First-principles data

Formula & Space group & Case & experiment & Theory & Remark & Calculated energy gap [eV] \\
\hline
PdSr$_3$Ba(1 1 0) surface & Cmc2$_1$ & thickness t = 22.2 Å & - & DFT-PBEsol & - & 0.00 \\
AlIn$_3$As$_2$Sb$_2$(11$\bar{2}$0) surface & P3m1 & thickness t = 4.4 Å & - & hybrid DFT (HSE06) & - & 2.23 \\
Al$_7$Ta$_6$ & R$\bar{3}$m & - & - & hybrid DFT (HSE06) & - & 0.00 \\
Al$_2$NiLu(0 0 1) surface & Cmcm & thickness t = 16.9 Å & - & r²SCAN+rVV10 & - & 0.00 \\
titanium monosilicide (TiSi) & Cmmm & - & TiSi (Pnma): band gap 0 eV (metallic, no gap) & rVV10 & - & 0.00 \\
aluminum monosulfide (AlS) & C2/m & - & - & TPSSh & - & 2.05 \\
neodymium dioxide (NdO$_2$) & C2/m & (0 1 0) surface, thickness t = 4.0 Å & - & HISS & - & 4.97 \\
Cu$_3$Ru$_3$Co & Imm2 & - & - & DFT (r2SCAN) & - & 0.00 \\
Heusler InAu$_2$Pr(1 1 0) surface & - & thickness t = 5.0 Å & - & DFT (LDA) & - & 0.00 \\
Ga$_{10}$PdLa$_2$ & - & (101) surface slab, ca. 13 Å thick, in the ordered crystal's own setting, outermost Ga sites occupied by Al & - & HSE12s & - & 0.00 \\
RhSnTe & P21/c & (100) surface, 11.8 Å film & - & HISS+SOC & - & 0.41 \\
MgZnTe2 & I-42d & (110) surface, 6.7 Å film & - & r²SCAN+rVV10 & - & 2.28 \\
Cu$_2$PdSc$_8$(1 1 0) surface & C2/m & thickness t = 13.4 Å & - & DFT-PBEsol & - & 0.00 \\
Fe4Pt4Ni & I4/mmm & (110) surface, 11.4 Å film & - & HISS & - & 0.00 \\
AuCa$_2$O$_2$Cl & R$\bar{3}$m & - & - & hybrid DFT (HSE06) & - & 4.01 \\
Rh$_5$Y$_4$Ca(1 1 0) surface & P4/mmm & thickness t = 4.8 Å & - & hybrid DFT (HSE06) & - & 0.00 \\
AgNiCaGe & P4/nmm & - & - & MS1 & - & 0.00 \\
Pd$_5$Rh(1 0 0) surface & Cmmm & thickness t = 7.7 Å & - & hybrid DFT (HSE06) & - & 0.00 \\
MoTa$_6$(0 0 1) surface & I4/mmm & thickness t = 11.5 Å & - & DFT (r2SCAN) & - & 0.00 \\
PdTa(1 1 0) surface & P4/mmm & thickness t = 7.9 Å & - & hybrid DFT (HSE06) & - & 0.00 \\
MoHfGe(0 0 1) surface & Pnma & thickness t = 4.1 Å & - & hybrid DFT (HSE06) & - & 0.00 \\
Pb$_4$Se$_3$Te(1 0 0) surface & Imm2 & thickness t = 6.2 Å & - & hybrid DFT (HSE06) & - & 1.47 \\
MgCu3Zn2 & - & (10-10) film, about 11 Å thick & - & SG4 & - & 0.00 \\
calcium metaniobate (CaNb$_2$O$_6$) & C2/m & (0 1 0) surface, thickness t = 7.6 Å & - & hybrid DFT (HSE06) & - & 5.29 \\
HfZnLi$_2$S$_4$ & P$\bar{4}$2m & - & - & DFT-PBEsol & - & 2.12 \\
Ca4Pd2N & I4/mmm & (100) surface, 4.7 Å film & - & hybrid DFT (HSE06) & - & 0.00 \\
Ga$_3$PdSr$_2$(11$\bar{2}$0) surface & P$\bar{6}$m2 & thickness t = 6.5 Å & - & hybrid DFT (HSE06) & - & 0.00 \\
FeTa$_5$(1 0 1) surface & P4/mmm & thickness t = 6.0 Å & - & DFT-PBEsol & - & 0.00 \\
TcSr$_2$O$_4$ & I4/mmm & - & - & DFT (LDA) & - & 0.00 \\
RhMn$_5$ & P$\bar{6}$2m & - & - & hybrid DFT (HSE06) & - & 0.00 \\
Hg$_3$Eu(0001) surface & P6$_3$/mmc & thickness t = 10.1 Å & - & DFT (r2SCAN) & not the ground state & 0.00 \\
Pt$_4$W(1 1 0) surface & I4/m & thickness t = 13.2 Å & - & hybrid DFT (HSE06) & - & 0.00 \\